Simulation summary

[ωB97X-D3(BJ)] gaseous Si(OMe)3(Me-amd)⁻, doublet, anion of: (N,N'-dimethylacetamidinato)trimethoxysilane (remark: the ion is at best metastable): largest N-Si-O angle = 161 degrees, smallest O-Si-O angle = 92 degrees, largest O-Si-O angle = 106 degrees